r²SCAN run on Hf4CoP (P4/mcc) finished: rms displacement along one axis at 0 K (Hf) = 0.031 Å, rms displacement along one axis at 0 K (Co) = 0.042 Å, rms displacement along one axis at 0 K (P) = 0.049 Å
r²SCAN run on HfCuSi2 (P4/nmm) finished: rms displacement along one axis at 0 K (Hf) = 0.028 Å, rms displacement along one axis at 0 K (Cu) = 0.041 Å, rms displacement along one axis at 0 K (Si) = 0.048 Å